Simulation summary

When an O atom (bonded to 1 In and 2 Ga; 2.59 Å from the defect) at interstitial H (charge +1; as a hydroxyl; nearest metals Zn at 2.3 Å, Ga at 2.4 Å, In at 2.5 Å, In at 2.8 Å and Zn at 3.0 Å) in amorphous InGaZnO4 (cooled at 3 K/ps) is calculated with r²SCAN (remark: not checked against measurements; a learned potential made the glass; includes a lasting rearrangement of the glass; without the cell's charged background, about 0.2 eV higher per unit of positive charge; with the core hole its sign may differ), the initial-state O 1s binding-energy shift (relative to its element's mean in the defect-free film) is 0.00 eV and the initial-state O 1s binding-energy shift (relative to the same atom without the defect) is -0.07 eV.

We ran r²SCAN on an O atom (bonded to 2 Ga and 1 Zn; 3.64 Å from the defect) at interstitial H (charge -1; as H on metal; nearest metals Zn at 1.7 Å, Ga at 1.9 Å, Ga at 2.5 Å, Ga at 2.8 Å and Zn at 3.1 Å) in a-In–Ga–Zn–O with cation ratio In:Ga:Zn = 1:2:1 (remark: not checked against measurements; a learned potential made the glass; usually not the lowest form at this charge; includes a lasting rearrangement of the glass; without the cell's charged background, about 0.2 eV higher per unit of positive charge; with the core hole its sign may differ) and found that its initial-state O 1s binding-energy shift (relative to its element's mean in the defect-free film) is -0.19 eV and its initial-state O 1s binding-energy shift (relative to the same atom without the defect) is -0.02 eV.